crystal; case; method; remark; result
substitutional Zn atom in the top layer of Pd(100); -; r²SCAN+rVV10 on rescaled rev-vdW-DF2 geometries; the same calculation in rev-vdW-DF2 missed its lab check on pure metals; "substitution energy of Zn for Pd relative to bulk Zn and bulk Pd -1.42 eV; segregation energy E_seg with respect to the same type of site at a depth of 3.9 Å (negative if this site is favoured) 0.16 eV"
As_Co in CoSi₂(110) (Co/Si-terminated, site depth 3.8 Å); -; rev-vdW-DF2; this method missed its lab check on pure metals; As_Co defect formation energy with chemical potentials from gas-phase AsH₃ minus 3/2 H₂ for As and the ferromagnetic elemental solid for Co 1.58 eV
silver substituting for a single nickel atom 4.4 Å beneath the nickel-terminated (100) surface of delta-Ni₂Si; b < a < c setting; rev-vdW-DF2; "this method missed its lab check on pure metals; the clean slab may be magnetic"; E_f(Ag_Ni) vs. solid Ag and FM bulk Ni 1.65 eV
Ru substituting for Nb in amorphous NbN; site-averaged; RPBE on r²SCAN geometries; "not checked against measurements; a learned potential made the glass"; E_sub with μ_Ru and μ_Nb set to the bulk elements 2.21 eV
Ga substituting for one Si atom at a depth of 4.2 Å in Si-terminated RhSi(011) (MnP structure); b < a < c setting; rev-vdW-DF2; this method missed its lab check on pure metals; ΔE_sub (Ga from GaH₃(g) − 3/2 H₂(g), Si to Si(s)) -0.78 eV
substitutional C at a lattice site 2.2 Å below the stepped Ir(211) surface; C does not stay on-site when relaxed; BEEF-vdW on rescaled rev-vdW-DF2 geometries; the same calculation in rev-vdW-DF2 missed its lab check on pure metals; "substitution energy E_subst with CH₄ gas minus 2 H₂ as the C source and solid Ir as the Ir sink 2.13 eV; segregation energy E_seg with respect to the same type of site at a depth of 4.6 Å (negative if this site is favoured) -2.12 eV"
single S_Al defect 5.3 Å beneath the Al-terminated Al₃Ta(110) surface; -; rev-vdW-DF2; this method missed its lab check on pure metals; E_sub (S from H₂S(g) − H₂(g), Al to Al(s)) 1.42 eV
Sn_Ir defect 0.3 Å beneath the Al/Ir-terminated (110) surface of IrAl; -; r²SCAN+rVV10 on rescaled rev-vdW-DF2 geometries; the same calculation in rev-vdW-DF2 missed its lab check on pure metals; "energy change on replacing one iridium atom with tin (source: solid α-tin, sink: solid iridium) 0.83 eV; segregation energy E_seg with respect to the same type of site at a depth of 4.4 Å (negative if this site is favoured) -3.49 eV"
In_Co defect 0.2 Å beneath the Al/Co-terminated (110) surface of CoAl; In does not stay on-site when relaxed; r²SCAN+rVV10 on rescaled rev-vdW-DF2 geometries; "the same calculation in rev-vdW-DF2 missed its lab check on pure metals; the slab may have a lower magnetic state"; "In_Co defect formation energy with chemical potentials from gas-phase InH₃ minus 3/2 H₂ for In and the ferromagnetic elemental solid for Co -2.28 eV; segregation energy E_seg with respect to the same type of site at a depth of 4.1 Å (negative if this site is favoured) -3.97 eV"
Ta substituting for one Cu atom at a depth of 3.7 Å in Cu(110); -; r²SCAN+rVV10 on rescaled rev-vdW-DF2 geometries; the same calculation in rev-vdW-DF2 missed its lab check on pure metals; substitution energy of Ta for Cu relative to bulk Ta and bulk Cu 1.34 eV
Cl in place of one Al atom 5.8 Å below the Al-terminated RuAl(100) surface; -; r²SCAN+rVV10 on rescaled rev-vdW-DF2 geometries; the same calculation in rev-vdW-DF2 missed its lab check on pure metals; energy to replace one aluminum atom with chlorine, referred to gaseous HCl less half a molecule of H₂ and to solid aluminum 5.26 eV
O in place of one Si atom 0.5 Å below the Si/Ti-terminated C54-TiSi2(131) surface; axes a < b < c, O relaxes off the site; rev-vdW-DF2; this method missed its lab check on pure metals; "E_sub (O from H₂O(g) − H₂(g), Si to Si(s)) -0.16 eV; segregation energy E_seg with respect to the same type of site at a depth of 4.6 Å (negative if this site is favoured) -1.86 eV"
Zn_Rh defect 0.2 Å beneath the Al/Rh-terminated (110) surface of RhAl; -; r²SCAN+rVV10 on rescaled rev-vdW-DF2 geometries; the same calculation in rev-vdW-DF2 missed its lab check on pure metals; "substitution energy of Zn for Rh relative to bulk Zn and bulk Rh 1.14 eV; segregation energy E_seg with respect to the same type of site at a depth of 4.3 Å (negative if this site is favoured) -1.57 eV"
W substituting for one Rh atom at a depth of 4.3 Å in Rh(111); -; BEEF-vdW on rescaled rev-vdW-DF2 geometries; the same calculation in rev-vdW-DF2 missed its lab check on pure metals; substitution energy of W for Rh relative to bulk W and bulk Rh -1.04 eV
O_Mo defect 1.2 Å beneath the Si-terminated hexagonal MoSi₂(101̄1) surface; O does not stay on-site when relaxed; RPBE on rescaled rev-vdW-DF2 geometries; the same calculation in rev-vdW-DF2 missed its lab check on pure metals; "E_sub (O from H₂O(g) − H₂(g), Mo to Mo(s)) 1.18 eV; segregation energy E_seg with respect to the same type of site at a depth of 4.6 Å (negative if this site is favoured) -2.40 eV"
Ag_Sc defect 2.6 Å beneath the Al/Sc-terminated (111) surface of Al₃Sc; -; BEEF-vdW on rescaled rev-vdW-DF2 geometries; the same calculation in rev-vdW-DF2 missed its lab check on pure metals; "substitution energy of Ag for Sc relative to bulk Ag and bulk Sc 2.12 eV; segregation energy E_seg with respect to the same type of site at a depth of 4.9 Å (negative if this site is favoured) -0.62 eV"